{"compound": "bare (110) surface of rutile SnO₂", "system": "O atom (in C2H3O2; bonded to C, and to Sn of the surface; one of 2 alike) of reacted acetic acid (split into C2H3O2 (on Sn) and H (on O)), adsorbed at a surface density of 0.78 × 10¹⁴ per cm²", "method": "HSE06 ΔSCF on r2SCAN+rVV10 geometries", "remark": "its lab check passed, but had no case like this; other products may be lower", "O 1s core ionization energy (relative to the vacuum level of the surface with no adsorbate, calibrated using one experimental peak) [eV]": 538.63, "O 1s core-level shift with respect to the substrate line [eV]": 1.63}
{"compound": "diamond-cubic Ge", "system": "In_Ge-P_Ge pair, at the measured lattice, charge 0, C3v symmetry, local vibrational mode: the highest of 2, 2-fold degenerate", "method": "r2SCAN meta-GGA", "harmonic wavenumber [cm^-1]": 346, "harmonic vibrational frequency (64-site supercell, single k-point) [cm^-1]": 348}
{"compound": "reaction NiCp(NO)* → Ni(Cp)* + NO* on Al/Ni-terminated NiAl(110) precovered with 4.3 C2H5 per nm²", "system": "supercell area of 0.94 nm²", "method": "rev-vdW-DF2", "remark": "this method missed its lab check on clean surfaces' barriers; the layer rearranges into a higher form than its reference, and a lower one may exist; the barrier may be too high, as the path starts above the reactants' lowest state", "intrinsic activation energy of the surface step, from the adsorbed reactant [eV]": 0.80}
{"compound": "the reactant complex of the gas-phase ligand exchange MoH2(O)Cl2 + BH3 → MoH3(O)Cl + BH2Cl", "system": "singlet", "method": "ωB97X-D3(BJ)", "Mo–Cl distance (bond broken in the reaction) [Å]": 2.31, "Mayer bond order of the reaction's scissile Mo–Cl bond": 1.01, "B–H distance (bond broken in the reaction) [Å]": 1.26, "Mayer bond order of the reaction's scissile B–H bond": 0.70, "Mo–H distance (bond formed in the reaction) [Å]": 1.99, "Mayer bond order (MBO) of the Mo–H bond created during the reaction": 0.24}
{"compound": "Sc_Si in ScSi(010) (Sc termination, depth 0.4 Å)", "system": "axes c < a < b", "method": "rev-vdW-DF2", "remark": "run without spin, though it may be magnetic", "perpendicular height of scandium measured from the outermost atoms of the clean surface [Å]": 0.32, "deviation of the scandium atom from the regular lattice position [Å]": 0.72, "closest scandium–silicon contact distance [Å]": 2.81, "shortest distance from the Sc atom to another Sc atom [Å]": 2.86, "Bader effective charge of Sc [e]": 0.27, "maximum atomic displacement d_max in the host [Å]": 0.21}
{"compound": "interstitial H at the coincidence interface of tetragonal MoSi2(110) with β-Si3N4(0001)", "system": "areal solute density 1/0.53 nm⁻², commensurate 3:1 surface cells, θ = 29.9°, ε(Si₃N₄) = 3.1%, 2.8%", "method": "RPBE", "remark": "the same calculation in r2SCAN missed its lab check; an idealized interface, with no sites tried inside the Si3N4; the fracture surfaces are metastable", "ΔW_sep per solute atom (Rice-Wang), solute on the MoSi₂ fracture surface, negative for embrittlement [eV]": 0.44}
{"compound": "a single Al adatom at a B step (with a triangular microfacet) of Ir(111)", "method": "transition-state theory on PBEsol with r2SCAN+rVV10's prefactor", "remark": "the same calculation in r2SCAN+rVV10 missed its lab check on barriers; the prefactor is assumed, and may be tenfold off", "step-edge exchange rate per path for adatom descent at 25 °C [s⁻¹]": 0.84, "step-edge exchange rate per path for adatom descent at 100 °C [s⁻¹]": 310, "step-edge exchange rate per path for adatom descent at 250 °C [s⁻¹]": 250000, "step-edge exchange rate per path for adatom descent at 400 °C [s⁻¹]": 1.1e+07}
{"compound": "(101̄0) surface of AlN with one NH₂ group bonded to each outermost aluminum and one hydrogen atom to each outermost nitrogen", "system": "band of the rock of NH2 bonded to Al (mixed with the wag of NH2 bonded to Al; the lower in wavenumber of 2 such; one mode per cell) at the reacting site after the step N-H* + Hf(NMe2)4 → N-Hf(NMe2)3* + HNMe2, 0.9 nm² surface cell", "method": "r2SCAN+rVV10", "remark": "noisy force constants; the product may have lower forms; less sure, as it couples to atoms that were held", "portion of the band attributable to the stated motion [%]": 45}
{"compound": "thermal ALD of CoSi2 on Co/Si-terminated CoSi2(110) from Co(EtCp)2, then SiH2Cl2", "system": "doses: 10 Pa for 2 s then 100 Pa for 10 s, with 5 s purges", "method": "a mean-field microkinetic model on optB88-vdW//rev-vdW-DF2 (worse than guessing on published processes)", "remark": "this model missed its lab check; growth from the precursor alone may be false; the model has no sink for the precursor's carbon, so any that stays limits growth; some by-products' volatility is assumed; saturation is unsure, as dense layers rebuild the surface; no growth of CoSi2, with solid C favoured; that may be false, as this functional puts deposition too far uphill; not yet steady", "net areal density of Co atoms added per cycle at 300 °C [atoms/nm²]": 0.016, "net areal density of Si atoms added per cycle at 300 °C [atoms/nm²]": 0.033, "net areal density of Co atoms added per cycle at 400 °C [atoms/nm²]": 0.0076, "net areal density of Si atoms added per cycle at 400 °C [atoms/nm²]": 0.015}
{"compound": "Mo(110)/m-HfO₂(010)/Mo(110) (+5.6 O/nm²)", "system": "Hf atom (bonded to 5 O at 1.99 to 2.41 Å and 1 Mo at 3.44 Å; 2.0 Å from the defect's centre; 2.6 Å into the monoclinic HfO2(010) from the electrode's outer plane) at an O vacancy (1.7 Å into the monoclinic HfO2(010) from the electrode's outer plane) in a stack", "method": "PBEsol ΔSCF on r2SCAN geometries", "remark": "atoms' shifts narrowly missed their lab check; one small model of the interface; a final state screened by an electron from the metal, up to 1 eV under the poorly screened one; the oxide's binding energies are probably too high", "Hf 4f binding-energy shift from gaseous HfF₄ (Fermi-level reference for the solid, vacuum-level reference for the gas) [eV]": -9.09}
{"compound": "amorphous oxide of Ga and Zn in the atomic ratio 5:1", "system": "Ga atom (bonded to 4 O; 2.12 Å from the defect) at an O vacancy (charge +2; the missing O was bonded to 3 Ga; nearest metals Ga at 2.1 Å, Ga at 2.6 Å, Ga at 2.7 Å, Ga at 2.9 Å and Ga at 3.8 Å)", "method": "HSE06 on r2SCAN geometries", "remark": "such values missed their lab check; a learned potential made the glass; includes a lasting rearrangement of the glass; the sign means little, as η is near 1", "gallium-71 quadrupolar coupling C_Q [MHz]": 52.0}
{"compound": "cubic In₂O₃", "system": "Zn_In, In site of C2 symmetry, q = 0, 1 unpaired e⁻, nd = 1×10²⁰ cm⁻³", "method": "r2SCAN + T-matrix and Boltzmann transport", "remark": "this method missed its lab check; leaves out scattering by the defect's spin or reorientation; the change in the bonds probably reaches beyond the atoms calculated; sensitive to a small gap between the defect's levels", "κL at 200 K [W/(m K)]": 20.5, "κL at 400 K [W/(m K)]": 9.15, "κL at 600 K [W/(m K)]": 6.14}